DFT results

With r2SCAN+rVV10 on r2SCAN geometries, we obtain for cleavage along a (10-10) plane doped with Mo at Ta sites in TaN (P-6m2) (WC-type structure, 2.95 Mo per nm² or 1 per 4 primitive cells of the plane, neutral cell, cut between atomic planes 1.70 Å apart, with N outermost on one side and Ta on the other) (remark: not checked against measurements; r2SCAN probably overstates the clean faces' magnetism; the clean faces are a reconstruction, which may need heat to form) a change in relaxed cleavage energy per molybdenum atom (energy of segregation from the crystal to the cleaved surface, negative means embrittlement) of -0.02 eV, a relative change in relaxed work of separation with respect to the pure crystal of -0.2 % and a Griffith work of fracture after relaxation (both fracture surfaces together) of 4.93 J m-2.
With PBEsol on rescaled r2SCAN geometries, we obtain for cleavage along a (111) plane doped with Mo at Co sites in CoSi₂ (Fm-3m) (fluorite-type structure, 2.05 Mo per nm² or 1 per 4 primitive cells of the plane, neutral cell, cut between atomic planes 1.53 Å apart, with Si outermost on both sides) (remark: not checked against measurements) a change in relaxed cleavage energy per molybdenum atom (energy of segregation from the crystal to the cleaved surface, negative means embrittlement) of -0.82 eV, a relative change in relaxed work of separation with respect to the pure crystal of -7.8 % and a Griffith work of fracture after relaxation (both fracture surfaces together) of 3.15 J m-2.
With r²SCAN, we obtain for cleavage along a (100) plane doped with Mo at Ti sites in TiN (Fm-3m) (2.79 Mo per nm² or 1 per 4 primitive cells of the plane, neutral cell, cut between atomic planes 2.12 Å apart, with Ti and N outermost on both sides) (remark: not checked against measurements) a change in relaxed cleavage energy per molybdenum atom (energy of segregation from the crystal to the cleaved surface, negative means embrittlement) of -0.05 eV, a relative change in relaxed work of separation with respect to the pure crystal of -0.8 % and a Griffith work of fracture after relaxation (both fracture surfaces together) of 2.93 J m-2.